DFT results

GaAlP₂ (gallium aluminum phosphide) (P4̄m2, no. 115); rVV10; VRH shear modulus G 49.02 GPa; isotropic Young's modulus in the Voigt–Reuss–Hill (VRH) scheme 121.7 GPa; C11 153.1 GPa; C12 26.87 GPa; C13 55.86 GPa
c-sodium thioantimonate, at 2 gigapascals; PBEsol+D3(BJ); directionally averaged hole effective mass (harmonic mean) 0.848 mₑ
La₂CoCuSb₄ (lanthanum cobalt copper antimonide) (P4̄m2, no. 115); DFT (PBE); heat of formation -0.67 eV/atom
ruthenium (Ru); DFT (PBE); wavenumber of the lowest-lying optical phonon at the Brillouin zone centre (negative if imaginary) 189.2 cm^-1